First-principles data

Q: What does harmonic transition-state theory on r2SCAN+rVV10//rev-vdW-DF2 give for the reaction SiHN(CH3)2* → SiN(CH3)2* + H* on Si-terminated tetragonal MoSi2(112) (remark: the same calculation in rev-vdW-DF2 missed its lab check on barriers; the surface itself rearranges; a lower path, on which other bonds change too, may exist; the barrier may be too low, as DFT didn't follow the whole path)?
A: The log10 of the forward rate constant in s⁻¹ (200 °C) is 4.0, the log10 of the forward rate constant in s⁻¹ (300 °C) is 5.8 and the log10 of the forward rate constant in s⁻¹ (400 °C) is 7.0.

Q: What does LDA give for wurtzite AlN with 16.7% Ca and 16.7% Hf on the cation sublattice ((0001) thin film under +1% biaxial strain, one quasirandom Al32Ca8Hf8N48 supercell) (remark: not checked against measurements)?
A: The static permittivity perpendicular to c (at fixed strain) is 10.20 and the static permittivity along c (at fixed strain) is 13.31.

Task: estimate the RPBE//r2SCAN+rVV10 result for the etch step *SnF + *O + HF(g) + HF(g) → *SnF-F + *O-H + HF(g) (HF splitting its H-F bond over SnF and O, with a second HF as the proton's relay) on fluorinated rutile SnO2(110), with 4.7 terminal F and 4.7 bridging F per nm² (cell area 1.29 nm²) (remark: not checked against measurements; a higher saddle may lie on the way; other bonds change too; sensitive to the slab's thickness; the saddle covers only a later part of the step).
Answer: overall barrier (largest rise from any state to a later one, desorption included) 1.82 eV

Task: estimate the r2SCAN+rVV10 result for wurtzite AlN with 16.7% Zn and 8.33% Ta on the cation sublattice (stress-free, Al36Zn8Ta4N48 SQS supercell, one configuration).
Answer: mean Born effective charge of Al (perpendicular to c) 2.62 e, mean Born effective charge of Al (along c) 2.75 e, mean Born effective charge of Zn (perpendicular to c) 1.81 e, mean Born effective charge of Zn (along c) 1.99 e, mean Born effective charge of Ta (perpendicular to c) 3.70 e and mean Born effective charge of Ta (along c) 4.40 e

Task: estimate the PBE0-D3(BJ)//ωB97X-D3(BJ) result for neutral loss of OH on electron ionization of gaseous InF2(OH) (products: InF2⁺ + OH + 2 e⁻) (remark: not checked against measurements).
Answer: thermochemical threshold energy at 0 K 12.28 eV

Q: What does r2SCAN+rVV10 give for the reaction [C4H9O3P]H* + HfCl4 → [C4H9O3P]HfCl3* + HCl at a full inhibitor layer of butylphosphonic acid (bound by BuPO3H2 + OH* → PC4H10O3* + H2O; 3.4 per nm²), less one molecule per cell, on amorphous SiO2 with 4.1 OH/nm² (surface cell area 1.45 nm²) (remark: not checked against measurements; one patch of a glass that a learned potential made; the separated products may be too high; the slab has a lower form)?
A: The reaction energy (from the separated reactants to the separated products) is -1.08 eV.

Task: estimate the r2SCAN+rVV10 result for the reaction Mg(C5H5)2(g) → MgC5H5* + C5H5* (dissociative adsorption; MgC5H5 goes to the N atom and C5H5 to the In atom) at two bonded surface atoms (bare In and bare N) on clean InN (10-10) (1.61 nm² supercell) (remark: this method missed its lab check on barriers; a higher saddle may lie on the way; the saddle covers only a later part of the step; the saddle may be that of another motion).
Answer: activation barrier (from an intermediate) 0.90 eV, transition-state energy (relative to the separated reactants) -2.59 eV and reverse barrier (from an intermediate) 0.11 eV

Task: estimate the RPBE on rescaled rev-vdW-DF2 geometries result for outward B diffusion at Si-terminated C54 TiSi2(111) (axes a < b < c, 1.5 B atoms/nm², from its most stable site 2.15 to 4.3 Å deep to that up to 2.15 Å deep) (remark: not checked against measurements; the clean surface is partly reconstructed).
Answer: overall barrier (without zero-point energy) 1.02 eV

Q: What does r2SCAN+rVV10 give for Si-doped m-Hf0.5Zr0.5O2 (P21/c), 18.8 cat% Si (stress-free, Hf13Zr13Si6O64 SQS supercell, one configuration) (remark: the monoclinic phase is strongly distorted)?
A: The density is 7.260 g/cm³ and the effective polar phonon frequency is 346 cm-1.

Q: What does ωB97M-V/SMD//B3LYP-D4 with no outer waters give for the aqueous conversion of [Hf(C6H5O7)(OH)(H2O)3] (distorted capped trigonal prismatic, singlet, ligand bound by 1 alcohol O and 2 carboxyl O, protonated at carboxyl O) to [Hf(C6H6O7)(OH)2(H2O)] (octahedral, singlet, ligand bound by 1 alcohol OH and 2 carboxyl O, protonated at carboxyl O and coordinated alcohol O) (balanced by liquid water; ligand, in any protonation state: citrate) (remark: not checked against measurements)?
A: The standard Gibbs energy change at 25 °C is 4.7 kJ/mol.

Task: estimate the PBEsol (partly with r2SCAN force constants) + T-matrix and Boltzmann transport result for interstitial Mo in zinc-blende GaAs (F-43m) (neutral, 1e20 defects/cm³) (remark: the same calculation in r2SCAN missed its lab check; from a small supercell, whose images affect the defect strongly; the force constants are rough).
Answer: mean phonon-defect scattering rate from the force-constant change alone (0.5 THz) 0.050 ns⁻¹, mean phonon-defect scattering rate from the force-constant change alone (1 THz) 1.5 ns⁻¹, mean phonon-defect scattering rate from the force-constant change alone (1.5 THz) 120 ns⁻¹, mean phonon-defect scattering rate from the force-constant change alone (2 THz) 100 ns⁻¹, mean phonon-defect scattering rate from the force-constant change alone (3 THz) 86 ns⁻¹ and mean phonon-defect scattering rate from the force-constant change alone (4 THz) 79 ns⁻¹

Task: estimate the r2SCAN result for R3m InGaZnO4 with 11.1% of the In atoms replaced by Hf (1.4×10²¹ cm⁻³) (crystal with Ga and Zn in separate layers, periodic array of neutral dopants, at the undoped r2SCAN lattice, site symmetry m) (remark: not checked against measurements; another form is close in energy, and other methods may prefer it).
Answer: mean linear lattice strain if the cell were freed 0.167 %, lattice strain along c if the cell were freed 0.222 %, lattice strain perpendicular to c if the cell were freed 0.139 %, linear lattice strain per dopant density 1.23 Å³ and calculated change in the band gap from the dopants' lattice strain alone -0.021 eV